First-principles data

When Ti2MoWSi8 in No. 21 is calculated with PBE, the avg. distance from Mo to its 10 NNs is 2.671 Å.